Calculated properties

* YAlWO6 (yttrium aluminum tungsten oxide) in P-31c, trigonal, p-type carriers: HSE06 + SOC Seebeck coefficient S at T = 900 K and doping concentration 1e+18 cm⁻³ 855 uV/K, Seebeck coefficient S at T = 900 K and doping concentration 1e+19 cm⁻³ 657 uV/K, Seebeck coefficient S at T = 900 K and doping concentration 1e+20 cm⁻³ 459 uV/K, Seebeck coefficient S at T = 900 K and doping concentration 1e+21 cm⁻³ 262 uV/K
* Sr2CaIn2As4 in C2/m, electrons: HSE06 + SOC Seebeck coefficient S at T = 900 K and doping concentration 1e+18 cm⁻³ -360 uV/K, Seebeck coefficient S at T = 900 K and doping concentration 1e+19 cm⁻³ -385 uV/K, Seebeck coefficient S at T = 900 K and doping concentration 1e+20 cm⁻³ -212 uV/K, Seebeck coefficient S at T = 900 K and doping concentration 1e+21 cm⁻³ -70 uV/K
* CdZrF6 (cadmium zirconium fluoride) in Fm-3m, cubic, p-type carriers: r2SCAN + SOC Seebeck coefficient S at T = 900 K and doping concentration 1e+18 cm⁻³ 834 uV/K, Seebeck coefficient S at T = 900 K and doping concentration 1e+19 cm⁻³ 635 uV/K, Seebeck coefficient S at T = 900 K and doping concentration 1e+20 cm⁻³ 437 uV/K, Seebeck coefficient S at T = 900 K and doping concentration 1e+21 cm⁻³ 237 uV/K
* Sm-Mg-Tl compound SmMgTl in P-62m, hexagonal, p-type carriers: HSE Seebeck coefficient S at T = 900 K and doping concentration 1e+18 cm⁻³ -23 uV/K, Seebeck coefficient S at T = 900 K and doping concentration 1e+19 cm⁻³ -22 uV/K, Seebeck coefficient S at T = 900 K and doping concentration 1e+20 cm⁻³ -15 uV/K, Seebeck coefficient S at T = 900 K and doping concentration 1e+21 cm⁻³ 56 uV/K
* SrGaSbO5 in C2/c, electrons: r2SCAN + SOC Seebeck coefficient S at T = 900 K and doping concentration 1e+18 cm⁻³ -502 uV/K, Seebeck coefficient S at T = 900 K and doping concentration 1e+19 cm⁻³ -306 uV/K, Seebeck coefficient S at T = 900 K and doping concentration 1e+20 cm⁻³ -132 uV/K
* TlCl2 in I41/a, electrons: HSE06 + SOC Seebeck coefficient S at T = 900 K and doping concentration 1e+18 cm⁻³ -736 uV/K, Seebeck coefficient S at T = 900 K and doping concentration 1e+19 cm⁻³ -537 uV/K, Seebeck coefficient S at T = 900 K and doping concentration 1e+20 cm⁻³ -339 uV/K, Seebeck coefficient S at T = 900 K and doping concentration 1e+21 cm⁻³ -139 uV/K
* Na2S·5H2O in Cmcm, orthorhombic, p-type carriers: HSE06 + SOC (remark: The holes are so heavy that they may hop rather than move in bands, which the calculation assumes) Seebeck coefficient S at T = 900 K and doping concentration 1e+18 cm⁻³ 848 uV/K, Seebeck coefficient S at T = 900 K and doping concentration 1e+19 cm⁻³ 650 uV/K, Seebeck coefficient S at T = 900 K and doping concentration 1e+20 cm⁻³ 451 uV/K, Seebeck coefficient S at T = 900 K and doping concentration 1e+21 cm⁻³ 252 uV/K
* MgCd4S5 in R3m, holes: HSE06 + SOC Seebeck coefficient S at T = 900 K and doping concentration 1e+18 cm⁻³ 711 uV/K, Seebeck coefficient S at T = 900 K and doping concentration 1e+19 cm⁻³ 513 uV/K, Seebeck coefficient S at T = 900 K and doping concentration 1e+20 cm⁻³ 319 uV/K, Seebeck coefficient S at T = 900 K and doping concentration 1e+21 cm⁻³ 153 uV/K
* Zn2SnS4 in I-42m, holes: HSE06 + SOC Seebeck coefficient S at T = 900 K and doping concentration 1e+18 cm⁻³ 768 uV/K, Seebeck coefficient S at T = 900 K and doping concentration 1e+19 cm⁻³ 569 uV/K, Seebeck coefficient S at T = 900 K and doping concentration 1e+20 cm⁻³ 372 uV/K, Seebeck coefficient S at T = 900 K and doping concentration 1e+21 cm⁻³ 186 uV/K
* MgGaAlSe4 (magnesium gallium aluminum selenide) in I-4, tetragonal, p-type carriers: HSE06 + SOC Seebeck coefficient S at T = 900 K and doping concentration 1e+18 cm⁻³ 744 uV/K, Seebeck coefficient S at T = 900 K and doping concentration 1e+19 cm⁻³ 546 uV/K, Seebeck coefficient S at T = 900 K and doping concentration 1e+20 cm⁻³ 350 uV/K, Seebeck coefficient S at T = 900 K and doping concentration 1e+21 cm⁻³ 169 uV/K
* ordered Hg0.5Zn0.5Se in Pmn21, orthorhombic, electrons as charge carriers: HSE06 + SOC Seebeck coefficient S at T = 900 K and doping concentration 1e+18 cm⁻³ -329 uV/K, Seebeck coefficient S at T = 900 K and doping concentration 1e+19 cm⁻³ -156 uV/K
* Ca11Si4O18S in I4/mmm, tetragonal, electrons as charge carriers: HSE06 + SOC Seebeck coefficient S at T = 900 K and doping concentration 1e+18 cm⁻³ -535 uV/K, Seebeck coefficient S at T = 900 K and doping concentration 1e+19 cm⁻³ -338 uV/K, Seebeck coefficient S at T = 900 K and doping concentration 1e+20 cm⁻³ -157 uV/K